{"compound": "SnGe2", "space_group": "Imma", "system": "(110) facet, 9.9 Å thick hydrogen-passivated film", "method": "r2SCAN+rVV10", "remark": "doubtful: it includes the strain energy of another functional's geometry", "surface energy relative to the bulk and H2 molecules [J/m²]": 0.468}
{"compound": "ordered Si0.5Sn0.5", "space_group": "I2_13", "system": "(001) facet, 10.7 Å thick hydrogen-passivated film", "method": "HSE06", "remark": "doubtful: it includes the strain energy of another functional's geometry", "surface energy relative to the bulk and H2 molecules [J/m²]": -0.047}
{"compound": "Si3Ge2Sn", "space_group": "I-4m2", "system": "(100) facet, 8.0 Å thick hydrogen-passivated film", "method": "r2SCAN", "surface energy relative to the bulk and H2 molecules [J/m²]": 0.217}
{"compound": "ordered Sn0.25Ge0.75", "space_group": "Pmm2", "system": "(110) facet, 10.6 Å thick hydrogen-passivated film", "method": "LDA", "remark": "doubtful: it includes the strain energy of another functional's geometry", "surface energy relative to the bulk and H2 molecules [J/m²]": 0.207}
{"compound": "Ge5Si", "space_group": "C2/m", "system": "(110) facet, 7.6 Å thick hydrogen-passivated film", "method": "LDA", "remark": "doubtful: it includes the strain energy of another functional's geometry", "surface energy relative to the bulk and H2 molecules [J/m²]": 0.306}
{"compound": "Si (silicon)", "space_group": "C2/m", "system": "(001) facet, 12.5 Å thick hydrogen-passivated film", "method": "LDA", "remark": "doubtful: it includes the strain energy of another functional's geometry", "surface energy relative to the bulk and H2 molecules [J/m²]": 0.092}
{"compound": "GeSi5", "space_group": "R32", "system": "(10-11) facet, 11.1 Å thick hydrogen-passivated film", "method": "LDA", "surface energy relative to the bulk and H2 molecules [J/m²]": 0.056}
{"compound": "ordered Ge0.4Si0.6", "space_group": "C2/c", "system": "(110) facet, 9.4 Å thick hydrogen-passivated film", "method": "PBEsol", "surface energy relative to the bulk and H2 molecules [J/m²]": 0.310}
{"compound": "SnGe4C", "space_group": "I-4m2", "system": "(100) facet, 3.8 Å thick hydrogen-passivated film", "method": "HSE06", "remark": "doubtful: it includes the strain energy of another functional's geometry", "surface energy relative to the bulk and H2 molecules [J/m²]": -0.127}
{"compound": "SnGe4Si", "space_group": "I-4m2", "system": "(100) surface, 6.1 Å film, hydrogen-capped", "method": "PET-OMat-S (machine-learned potential)", "surface energy relative to the bulk and H2 molecules [J/m²]": 0.222}
{"compound": "Ge (germanium)", "space_group": "P4_2/mnm", "system": "(110) facet, 9.2 Å thick hydrogen-passivated film", "method": "LDA", "remark": "doubtful: it includes the strain energy of another functional's geometry", "surface energy relative to the bulk and H2 molecules [J/m²]": 0.182}
{"compound": "Sn3Ge2Si", "space_group": "I-4m2", "system": "(100) facet, 6.5 Å thick hydrogen-passivated film", "method": "LDA", "remark": "doubtful: it includes the strain energy of another functional's geometry", "surface energy relative to the bulk and H2 molecules [J/m²]": 0.220}
{"compound": "Ge2Si", "space_group": "C2", "system": "(100) facet, 8.3 Å thick hydrogen-passivated film", "method": "WC", "remark": "doubtful: it includes the strain energy of another functional's geometry", "surface energy relative to the bulk and H2 molecules [J/m²]": 0.537}
{"compound": "Sn2Si5", "space_group": "C2/m", "system": "(100) facet, 16.4 Å thick hydrogen-passivated film", "method": "r2SCAN", "surface energy relative to the bulk and H2 molecules [J/m²]": 0.392}
{"compound": "ordered Sn0.2Ge0.8", "space_group": "I4_1/a", "system": "(100) facet, 9.2 Å thick hydrogen-passivated film", "method": "LDA", "remark": "doubtful: it includes the strain energy of another functional's geometry", "surface energy relative to the bulk and H2 molecules [J/m²]": 0.184}
{"compound": "ordered Sn0.5Ge0.5", "space_group": "P6_3mc", "system": "(10-10) facet, 11.2 Å thick hydrogen-passivated film", "method": "PBEsol", "surface energy relative to the bulk and H2 molecules [J/m²]": 0.369}